{"formula": "Sn3ZnO4", "sg": "Pm", "xc": "rVV10", "calculated bandgap energy [eV]": 0.7}
{"formula": "Sc2YTe4", "case": "(001)-oriented slab, about 13 Å thick (on the ordered crystal's own axes), with S for the outermost Te", "xc": "DFT (r2SCAN)", "vacuum work function [eV]": 4.3}
{"formula": "Se2S", "sg": "C2, no. 5", "xc": "r2SCAN+D3(BJ)", "lattice parameter a [Å]": 7.348, "cell parameter along the b axis [Å]": 4.492, "unit-cell parameter c [Å]": 4.807}
{"formula": "(010)-oriented Pd2Nb surface", "sg": "Immm, no. 71", "case": "9.8 Å film", "xc": "DFT (PBEsol)", "specific surface energy [J/m²]": 2.6}
{"formula": "Ti4C2GeSn", "sg": "P-6m2, no. 187", "case": "In_{Sn}, 1 in 4", "xc": "hybrid DFT (HSE06)", "N(E) within ~0.4 eV of E_F [states/eV per atom]": 0.317}
{"formula": "Ba5ZnIn2", "sg": "Pbam", "case": "(010) surface, 7.1 Å film", "xc": "DFT (r2SCAN)", "N(E) within ~0.2 eV of E_F [states/eV per atom]": 0.818}
{"formula": "(010)-oriented Zr5C4N surface", "sg": "Immm, no. 71", "case": "9.3 Å film", "xc": "hybrid DFT (HSE06)", "N(E) within ~0.2 eV of E_F [states/eV per atom]": 0.182}
{"formula": "hexagonal WSi2", "case": "Ce_{W}, 1 in 9", "xc": "hybrid DFT (HSE06)", "ΔE_sub [eV]": 2.4}
{"formula": "V2HfSr3O9", "sg": "P-3m1, no. 164", "xc": "PBEsol+DMFT", "largest long-lived d-shell local moment in the paramagnetic state [Bohr magnetons]": 0.601, "largest instantaneous d-electron local moment [Bohr magnetons]": 1.577}
{"formula": "(001)-oriented BaNCOI surface", "sg": "Pnma, no. 62", "case": "17.7 Å film", "xc": "hybrid DFT (HSE06)", "average nearest-neighbour interatomic distance [Å]": 1.967, "separation of the film's two opposite outermost atomic planes [Å]": 15.98, "closest atom–atom distance [Å]": 1.180}
{"formula": "(001)-oriented SnAuSb surface", "sg": "P2_13, no. 198", "case": "6.6 Å film", "xc": "DFT (PBEsol)", "calculated bandgap energy [eV]": 0.0}
{"formula": "Cu4Mg2Ca", "case": "(100)-oriented slab, about 8 Å thick (on the ordered crystal's own axes), with Au for the outermost Cu", "xc": "hybrid DFT (HSE06)", "remark": "doubtful", "N(E) within ~0.2 eV of E_F [states/eV per atom]": 0.247}
{"formula": "ReMo3S4Se4", "sg": "Pmm2, no. 25", "xc": "HSE06+D3(BJ)", "N(E) within ~0.4 eV of E_F [states/eV per atom]": 0.177}
{"formula": "(10-10)-oriented GaIn2N3 surface", "sg": "P-3m1, no. 164", "case": "11.0 Å film", "xc": "optB86b-vdW", "vacuum work function [eV]": 5.2}
{"formula": "MnNi2S6", "sg": "C2/m", "xc": "hybrid DFT (HSE06)", "net magnetization [μB per atom]": 0.3}
{"formula": "InPd3Sr2Ge4", "sg": "C222, no. 21", "case": "Si_{Ge} (site 2 of 3), 1 in 12", "xc": "MS0", "N(E) within ~0.4 eV of E_F [states/eV per atom]": 0.407}
{"formula": "HfNb2MoC4", "sg": "C2/m", "case": "(010) surface, 4.7 Å film", "xc": "DFT (PBEsol)", "calculated bandgap energy [eV]": 0.0}
{"formula": "Sc4TiIn5", "sg": "P4/mmm", "case": "(110) surface, 6.6 Å film", "xc": "HISS", "N(E) within ~0.2 eV of E_F [states/eV per atom]": 0.560, "spin polarization around the Fermi energy [%]": -13.25, "maximum local spin moment [Bohr magnetons]": 1.660}
{"formula": "(101)-oriented RhIrTi4 surface", "sg": "P4/mmm, no. 123", "case": "8.7 Å film", "xc": "DFT (LDA)", "vacuum work function [eV]": 3.6}
{"formula": "(11-20)-oriented In2Au4MgCa surface", "sg": "R-3m, no. 166", "case": "4.8 Å film", "xc": "DFT (r2SCAN)", "calculated bandgap energy [eV]": 0.0}
{"formula": "In4Au2Cu2AgPd3", "sg": "P3m1, no. 156", "xc": "DFT (PBEsol)", "ΔE_f [eV/atom]": -0.2}
{"formula": "Ni4Ti3Ge4", "sg": "Immm, no. 71", "xc": "DFT (r2SCAN)", "atomic volume [A^3/atom]": 14}
{"formula": "(110)-oriented Sn2BaTe3 surface", "sg": "Pmc2_1, no. 26", "case": "12.3 Å film", "xc": "DFT (r2SCAN)", "ionization energy [eV]": 4.9}
{"formula": "AgNiTi", "sg": "I4mm, no. 107", "case": "Au_{Ni}, 1 in 9", "xc": "DFT (PBEsol)", "ΔE_sub [eV]": 0.0}
{"formula": "vacancy-ordered double perovskite OsK2Br6", "case": "S_{Br}, 16.7% S", "xc": "DFT (r2SCAN)", "average distance from the dopant site to its nearest neighbor [Å]": 2.117, "relative variation of the volume per atom [%]": -3.896}
{"formula": "(100)-oriented PtRhW surface", "sg": "Imm2, no. 44", "case": "4.1 Å film", "xc": "DFT (PBEsol)", "N(E) within ~0.2 eV of E_F [states/eV per atom]": 1.063}
{"formula": "MnRb2F5", "sg": "P4/mmm, no. 123", "xc": "DFT (r2SCAN)", "remark": "not the ground state", "bulk modulus [GPa]": 25}
{"formula": "(100)-oriented ZrZn2Ge2 surface", "sg": "Cmcm, no. 63", "case": "7.6 Å film", "xc": "hybrid DFT (HSE06)", "vacuum work function [eV]": 4.6}
{"formula": "wurtzite BP", "sg": "P63mc", "case": "(10-10) surface, 13.8 Å film", "xc": "DFT (LDA)", "conduction band minimum below the vacuum level [eV]": 4.7}
{"formula": "(11-20)-oriented ordered Cd0.75Hg0.25Te surface", "sg": "P3m1, no. 156", "case": "6.9 Å film", "xc": "HISS", "ionization energy [eV]": 6.1}
{"formula": "Bi2NiF8", "case": "V_{Bi} (q = 0) in a sheet, 33-atom cell", "xc": "hybrid DFT (HSE06)", "remark": "doubtful: the cell isn't fully relaxed", "conduction band minimum below the vacuum level [eV]": 7.3}
{"formula": "Ni2CoTa", "case": "(100)-oriented slab, about 7 Å thick, with Ru for the outermost Co", "xc": "DFT (PBEsol)", "average nearest-neighbour interatomic distance [Å]": 2.498, "thickness between the outermost atoms [Å]": 5.641, "nearest-neighbor distance between a substituted site and the rest of the film [Å]": 2.521}